Computed values

Ge1 Ni1 O3 (10-14) surface in R-3, O-terminated, with 2 O beneath
functional: r2SCAN+U
moment within spheres of topmost atoms (Ni): 1.66 μB

Ba1 Cu2 O3 (101) surface in Cmmm, Ba1 Cu2 O3-terminated, with Ba1 Cu2 O3 beneath
functional: r²SCAN
moment within spheres of topmost atoms (Cu): 0.27 μB

Sr2Cu2CoO2Se2 in I4/mmm, (001) surface, ending in half a plane of Cu over Se
functional: r²SCAN
moment within spheres of topmost atoms (Co): 2.38 μB

Fe1 V1 (111) surface in Pm-3m, terminated by a half layer of V, with Fe beneath
functional: r²SCAN
moment within spheres of topmost atoms (V): 2.19 μB
moment within spheres of topmost atoms (Fe): 2.55 μB

B1 Co2 Nb1 (011) surface in P2₁/c, Co-terminated, with B beneath
functional: r²SCAN
moment within spheres of topmost atoms (Co): 1.59 μB

Ba1 Cu2 Ge2 O7 (100) surface in Pnma, O-terminated, with BaGe₂, 2 O and 4 O beneath
functional: r²SCAN
moment within spheres of topmost atoms (Cu): 0.61 μB

trirutile-type nickel antimonate (110) surface, terminated by 3 O, with Ni₂Sb₄O₆ beneath
functional: r2SCAN+U
moment within spheres of topmost atoms (Ni): 1.67 μB

iridium pentafluoride (510) surface in C2/c, F-terminated, with a half layer of F, a half layer of F, F, 2 Ir and 4 F beneath
functional: r2SCAN+rVV10
moment within spheres of topmost atoms (Ir): 0.83 μB

L21 Co₂VAl (110) surface, Co₂VAl-terminated, with Co₂VAl beneath
functional: r²SCAN
moment within spheres of topmost atoms (Co): 1.09 μB

Sr2Ni(SeO3)3 in P-1, (010) surface, ending in O over SrSe
functional: r2SCAN+U
moment within spheres of topmost atoms (Ni): 1.70 μB

Cu3(AsF6)F6 in Im-3m, (211) surface, ending in half a plane of Cu over F
functional: r²SCAN
moment within spheres of topmost atoms (Cu): 0.65 μB

ferrous pseudobrookite (iron dititanate), (100) surface plane, terminated by a half layer of FeTi₂O₅, with FeTi₂O₅ beneath
functional: r2SCAN+U
moment within spheres of topmost atoms (Fe): 3.35 μB